First-principles data

holmium tantalum oxide (HoTaO4) (P2/c, #13) / HSE06 (remark: 4f levels left out) / calculated least direct gap: 6.12 eV
intermetallic BaMg2Bi2 (P-3m1, #164) / r2SCANh / calculated least direct gap: 1.42 eV / calculated band gap with spin-orbit coupling: 0.81 eV / density: 5.87 g/cm³ / energy above competing phases: -105 meV/atom; vs experiment: density = 5.95 g/cm³ (Al2CaSi2 type, X-ray density)
Li2CdGeO4 (Pmn21, #31) / HSE06 / calculated least direct gap: 4.36 eV / calculated band gap with spin-orbit coupling: 4.19 eV
mullite-type Bi2Al4O9 / HSE06 / calculated least direct gap: 4.19 eV / calculated band gap with spin-orbit coupling: 4.02 eV / density: 6.21 g/cm³ / energy above competing phases: -27 meV/atom; vs experiment: density = 6.12 g/cm³
K3NaSn3Se8 (P4/nbm) / HSE06 / calculated least direct gap: 2.43 eV / calculated band gap with spin-orbit coupling: 2.32 eV; vs experiment: K3NaSn3Se8 (tetragonal): band gap = 2.2 eV
BeHgSi2P4 (I-4, #82) / HSE06 / calculated least direct gap: 2.14 eV / calculated band gap with spin-orbit coupling: 1.85 eV
Mg4Nb2O9 (P-3c1) / HSE06 / calculated least direct gap: 5.00 eV / calculated band gap with spin-orbit coupling: 4.99 eV / density: 4.37 g/cm³ / energy above competing phases: 69 meV/atom
K3Mg2Cl7 (I4/mmm) / HSE06 / calculated least direct gap: 6.59 eV